4-atom Bi cluster on the Rh(111) surface, most stable configuration found, no reaction with the surface by RPBE (remark: the same calculation in r2SCAN+rVV10 missed its lab check; a larger cell may hold a lower, longer shape) => E_b = [n E_adatom/slab − E_cluster/slab − (n − 1) E_slab]/n -0.04 eV, E_bind per atom, free-atom reference (positive = stable) 3.59 eV, binding energy relative to separate adsorbed clusters of 2 and 2 atoms (positive if bound) -0.17 eV
2-atom Re cluster adsorbed on Si(111) whose top Si atoms each carry one CH₃, most stable configuration found, no reaction with the surface by r2SCAN+rVV10 (remark: this method missed its lab check; rests on an intact structure that is metastable against reacting with the surface) => E_b = [n E_adatom/slab − E_cluster/slab − (n − 1) E_slab]/n 1.65 eV, adatom detachment energy (one atom, final state an isolated adatom) 3.29 eV, energy per atom above the bulk-metal reference 6.15 eV, E_bind per atom, free-atom reference (positive = stable) 1.81 eV
Rh_4/α-cristobalite SiO₂(101) with 4.9 single Si–OH groups per nm², most stable configuration found, no reaction with the surface by rev-vdW-DF2 (remark: the same calculation in r2SCAN+rVV10 missed its lab check; may include a change of the surface itself; the intact adatom is only metastable; rests on an intact structure that is metastable against reacting with the surface) => E_b = [n E_adatom/slab − E_cluster/slab − (n − 1) E_slab]/n 1.74 eV, adatom detachment energy (one atom, final state an isolated adatom) 2.79 eV
a 5-atom Sn cluster on bare RuO2(110), lowest form found, unreacted with the surface by DFT-PBEsol (remark: the same calculation in r2SCAN+rVV10 missed its lab check; the slab's magnetism may be an artefact) => E_b = [n E_adatom/slab − E_cluster/slab − (n − 1) E_slab]/n -0.02 eV, adatom detachment energy (one atom, final state an isolated adatom) 0.06 eV, binding energy relative to separate adsorbed clusters of 3 and 2 atoms (positive if bound) -0.01 eV
Re_4 on hydroxylated α-Al₂O₃(0001) (15.3 bridging OH nm⁻²), most stable configuration found, no reaction with the surface by rev-vdW-DF2 (remark: the same calculation in r2SCAN+rVV10 missed its lab check) => E_b = [n E_adatom/slab − E_cluster/slab − (n − 1) E_slab]/n 3.47 eV, energy per atom above the bulk-metal reference 4.01 eV, E_bind per atom, free-atom reference (positive = stable) 4.07 eV, binding energy relative to separate adsorbed clusters of 2 and 2 atoms (positive if bound) 5.20 eV
cluster of 5 Sb atoms on the clean (100) surface of distorted cubic TaN, most stable configuration found, no reaction with the surface by RPBE (remark: the same calculation in r2SCAN+rVV10 missed its lab check; a larger cell may hold a lower, longer shape; a soft, vacancy-free slab, unlike the real crystal) => E_b = [n E_adatom/slab − E_cluster/slab − (n − 1) E_slab]/n 0.44 eV, adatom detachment energy (one atom, final state an isolated adatom) 0.17 eV
Fe_2 on hydroxylated monoclinic HfO₂(-111), terminal OH density 2.3 nm⁻², bridging OH density 2.3 nm⁻², most stable configuration found, no reaction with the surface by rev-vdW-DF2 (remark: the same calculation in r2SCAN+rVV10 missed its lab check; may include a change of the surface itself; a cluster changed between flat and heaped in this method) => E_b = [n E_adatom/slab − E_cluster/slab − (n − 1) E_slab]/n 0.78 eV, adatom detachment energy (one atom, final state an isolated adatom) 1.55 eV, energy per atom above the bulk-metal reference 2.44 eV, E_bind per atom, free-atom reference (positive = stable) 2.59 eV
Sb_2 on Ru(0001)-(2×2)-O (0.25 ML, hcp sites), most stable configuration found, no reaction with the surface by r2SCAN+rVV10 (remark: this method missed its lab check; rests on an intact structure that is metastable against reacting with the surface; the slab's magnetism may be an artefact) => E_b = [n E_adatom/slab − E_cluster/slab − (n − 1) E_slab]/n -0.14 eV, adatom detachment energy (one atom, final state an isolated adatom) -0.27 eV, E_bind per atom, free-atom reference (positive = stable) 3.99 eV
Mg_2 on ML 1T-HfS₂, most stable configuration found, no reaction with the surface by DFT-PBEsol (remark: the same calculation in r2SCAN+rVV10 missed its lab check) => E_b = [n E_adatom/slab − E_cluster/slab − (n − 1) E_slab]/n -0.26 eV, adatom detachment energy (one atom, final state an isolated adatom) -0.53 eV, energy per atom above the bulk-metal reference 0.23 eV, E_bind per atom, free-atom reference (positive = stable) 1.49 eV
2-atom Sn cluster on the bare GaAs(110) surface, most stable configuration found, no reaction with the surface by rev-vdW-DF2 (remark: the same calculation in r2SCAN+rVV10 missed its lab check) => E_b = [n E_adatom/slab − E_cluster/slab − (n − 1) E_slab]/n 0.18 eV, adatom detachment energy (one atom, final state an isolated adatom) 0.37 eV
a 3-atom Sn cluster on TiN(111), with a full layer of F in the places of the next N, lowest form found, unreacted with the surface by r2SCAN+rVV10 (remark: this method missed its lab check; rests on an intact structure that is metastable against reacting with the surface; an idealized termination) => E_b = [n E_adatom/slab − E_cluster/slab − (n − 1) E_slab]/n 1.63 eV, adatom detachment energy (one atom, final state an isolated adatom) 2.79 eV
Sn_3 on β-Si₃N₄(10-10) (4.5 NH₂ nm⁻² and 4.5 NH nm⁻²), most stable configuration found, no reaction with the surface by r2SCAN+rVV10 (remark: this method missed its lab check; may include a change of the surface itself) => E_b = [n E_adatom/slab − E_cluster/slab − (n − 1) E_slab]/n 0.82 eV, adatom detachment energy (one atom, final state an isolated adatom) 1.15 eV
supported Ni_2 cluster on a single layer of MoTe₂, most stable configuration found, no reaction with the surface by r2SCAN+rVV10 (remark: this method missed its lab check; an atom lies within the surface; rests on an intact structure that is metastable against reacting with the surface) => E_b = [n E_adatom/slab − E_cluster/slab − (n − 1) E_slab]/n -0.37 eV, adatom detachment energy (one atom, final state an isolated adatom) -0.74 eV, energy per atom above the bulk-metal reference 1.28 eV, E_bind per atom, free-atom reference (positive = stable) 3.57 eV
supported Ag_6 cluster on a single layer of MoSe₂, most stable configuration found, no reaction with the surface by r2SCAN+rVV10 (remark: this method missed its lab check) => E_b = [n E_adatom/slab − E_cluster/slab − (n − 1) E_slab]/n 1.12 eV, energy per atom above the bulk-metal reference 1.20 eV, E_bind per atom, free-atom reference (positive = stable) 1.97 eV, binding energy relative to separate adsorbed clusters of 4 and 2 atoms (positive if bound) 2.24 eV, binding energy relative to separate adsorbed clusters of 3 and 3 atoms (positive if bound) 2.49 eV